Simulation summary

Compound; Space group; Case; lab value; Theory; Speed of sound (shear waves, polycrystal) [km/s]; θ_D^el [K]
SnSi4Ge5; Imm2; -; -; GFN1-xTB (tight binding); 2.936; 338.7
Rh3Cu; Pmmm; -; -; GGA-PBEsol; 3.227; 454.7
Cd3ZnSe4; Pm; -; -; GGA-PBEsol; 1.751; 196.4
cubic NaMgF3; -; -; -; GGA-PBEsol; 3.914; 566.2
AlB2N2P; P3m1; -; -; r²SCAN; 6.624; 1035
lonsdaleite Si; -; -; "Si (Fd-3m): transverse speed of sound 5.39 km/s (single crystal); Si (phase not stated): Debye temperature 645 K (low temperature limit)"; PET-MAD-S 1.6 (machine-learned potential); 4.905; 594.3
ScIn3O6; R-3; -; -; SevenNet-l3i5+D3(BJ) (machine-learned potential); 3.151; 450.6
ZrNb; Cmmm; -; Nb0.5Zr0.5 (alloy, bcc, Im-3m): Debye temperature 238 K (calorimetric); r²SCAN; 1.854; 229.7
InBPSb; R3m; -; -; GGA-PBEsol; 2.936; 348.8
Al3PSb2; Imm2; -; -; GGA-PBEsol; 2.959; 331.1
ZrTi3Si4; Pmc21; Pmc21 order with 40% unlike pairs; -; SevenNet-l3i5 (machine-learned potential); 4.182; 553.2
MgCd2ZnSe4; P1; -; -; PET-OMat-S (machine-learned potential); 1.954; 215.9
wurtzite SiGe; P63mc; -; -; PET-MAD-S 1.6 (machine-learned potential); 3.542; 421.4
Mg2TaSb3O12; Cmm2; -; -; GGA-PBEsol; 3.851; 567.3
Mg2SnSiN4; Ama2; -; -; MACE-MPA-0 (machine-learned potential); 4.171; 593.7
Li2TaNbO6; Amm2; -; -; GGA-PBEsol; 1.821; 255.4